Nb5CrRu4 [P4/mmm] by DFT (r2SCAN) → Nb 4d PDOS per atom integrated over occupied states 4.1, Nb 4d-band center vs. EF (occupied states) -3.12 eV, Cr 3d PDOS per atom integrated over occupied states 5.2, Cr 3d-band center vs. EF (occupied states) -1.81 eV, Ru 4d PDOS per atom integrated over occupied states 7.2, Ru 4d-band center vs. EF (occupied states) -3.33 eV
Pa(SO4)2Cl [P-3m1] by r2SCAN shifted to the HSE06 gap → n(E ⊥ c) at 589 nm 1.99, refractive index along the c axis at 589 nm 2.12
Sc3Se2 [Pnma] by DFT (r2SCAN) → avg. Bader vol. (Sc) 14.2 Å^3, avg. Bader vol. (Se) 28.6 Å^3
ScRhAgAu [Pmmm] by DFT (r2SCAN) → scandium electric field gradient (Vzz) -1.50 ×10²¹ V/m², EFG asymmetry parameter η at the Sc site 0.76, abs(CQ) for Sc 7.97 MHz, highest nuclear quadrupole resonance frequency of scandium 1.60 MHz, rhodium electric field gradient (Vzz) -8.20 ×10²¹ V/m², EFG asymmetry parameter η at the Rh site 0.27
RhP3O9 [Cc] by DFT (r2SCAN) → formation energy per atom -2.0 eV/atom
LaY2Si4 [Immm] by DFT (r2SCAN) → volume 22 Å^3/atom
Rh2IrSe6 [C2/m] by DFT (r2SCAN) → absorption cross section per particle volume (C_abs/V) for a small sphere immersed in water, 400 to 700 nm 8.8 μm²/μm³, absorption cross section per particle volume (C_abs/V) for a small sphere immersed in water, 700 to 1350 nm 3.1 μm²/μm³
GaAlSn [P2_1/m] by DFT (r2SCAN) → abs(CQ) for Al 0.818 MHz, highest nuclear quadrupole resonance frequency of aluminum 0.245 MHz, tin electric field gradient (Vzz) 7.11 ×10²¹ V/m², EFG asymmetry parameter η at the Sn site 0.21